formula & space group & theory & remark & result \\
\hline
ZrTiAl & Cmcm & r²SCAN & - & mean spins with what they induce (Ti) 0.48 μB \\
NiRhO4 & Cmmm & r²SCAN & - & mean spins with what they induce (Ni) 0.84 μB; mean spins with what they induce (Rh) 1.08 μB \\
BaFeCr2O8 & P-1 & r²SCAN+U & - & mean spins with what they induce (Fe) 4 μB \\
CsCdMoF6 & Imma & r²SCAN+U & - & mean spins with what they induce (Mo) 3 μB \\
GdCBr & C2/m & r²SCAN & - & mean spins with what they induce (Gd) 7.04 μB \\
MnIr2Al8 & Immm & r²SCAN & - & mean spins with what they induce (Mn) 2.01 μB \\
KV(SO4)2 & C2/m & r²SCAN+U & - & mean spins with what they induce (V) 2 μB \\
NiMnSe2 & P-3m1 & r²SCAN & - & mean spins with what they induce (Ni) 1.54 μB; mean spins with what they induce (Mn) 4.53 μB \\
SrLa2Cu2O6 & I4/mmm & r²SCAN & - & mean spins with what they induce (Cu) 0.60 μB \\
MnSn(BO3)2 & R-3 & r²SCAN+U & - & mean spins with what they induce (Mn) 5 μB \\
MgCoIn & Pmmm & r²SCAN & - & mean spins with what they induce (Co) 1.06 μB \\
RbAcCuO3 & C2/m & r²SCAN & - & mean spins with what they induce (Cu) 0.55 μB \\
SrLaCuGaO5 & Cc & r²SCAN & - & mean spins with what they induce (Cu) 0.65 μB \\
AgRuVO6 & C2/c & r²SCAN & - & mean spins with what they induce (Ag) 0.45 μB; mean spins with what they induce (Ru) 2.29 μB \\
V2WPd & Cmmm & r²SCAN & With all its spins parallel, the crystal lies 7.4 meV per spin above this order in r2SCAN, which is far less than in the model. So its spins don't follow the model, and none of these values can be relied on & mean spins with what they induce (V) 1.03 μB \\
KNiCl3 & P63/mmc & r²SCAN+U & - & mean spins with what they induce (Ni) 2 μB \\
Na2FeOsO6 & C2/m & r²SCAN & - & mean spins with what they induce (Fe) 3.99 μB \\
RbVO(PO4) & P212121 & r²SCAN+U & - & mean spins with what they induce (V) 1 μB \\
K2MnF5·H2O & P21/m & r²SCAN+U & - & mean spins with what they induce (Mn) 4 μB \\
NaBa3OsO6 & R-3c & r²SCAN & - & mean spins with what they induce (Os) 3 μB \\
Sr4Fe3MoO12 & Im-3m & r²SCAN & - & mean spins with what they induce (Fe) 4.55 μB \\
Ti3VO8 & C222 & r²SCAN+U & - & mean spins with what they induce (V) 1 μB \\
KFePt3O8 & Cm & r²SCAN & - & mean spins with what they induce (Fe) 4.88 μB \\
CrNi5 & P-62m & r²SCAN & - & mean spins with what they induce (Cr) 5.52 μB \\